{"compound": "m-HfO2", "system": "complex formed by Hf-site Sr and an O monovacancy (Sr_Hf–V_O), charge +1, spin 1/2, on the O site with 3 Hf at a mean 2.08 Å, about C1 symmetry, nucleus: Hf with 7 O at 2.05 to 2.19 Å, 2.06 Å from the atom with the most spin", "method": "DD-PBE0 on HSE06 geometries", "remark": "this charge is never the stable one", "Voronoi atomic spin population ρ [electrons]": -0.022}
{"compound": "3C-SiC", "system": "Si-site Pt (Pt_Si), 3C polytype, charge -1, spin 3/2, about Td symmetry, nucleus: C with 4 Si at 1.88 to 1.89 Å, 3.62 Å from the atom with the most spin, mean of 12 alike", "method": "r2SCAN on HSE06 geometries", "Voronoi atomic spin population ρ [electrons]": 0.008}
{"compound": "Si-I", "system": "complex formed by an In substitutional and a Cr interstitial defect (In_Si–Cr_i), charge +1, spin 2, about Cs symmetry, nucleus: Si with 4 Si at 2.33 to 2.36 Å, 4.89 Å from the atom with the most spin", "method": "DD-PBE0 on HSE06 geometries", "Voronoi atomic spin population ρ [electrons]": 0.023}